Formula; Symmetry; System; Method; Result
hexagonal diamond Si; P6₃/mmc; -1% biaxial strain parallel to (11-20); r²SCAN; "strain energy E_s 2.905 meV/atom; mean in-plane normal stress in the tension-positive convention -2.334 GPa"
AlGa3P2Sb2; C2; -1% biaxial strain in the (100) plane; r²SCAN; computed min. direct gap 1.513 eV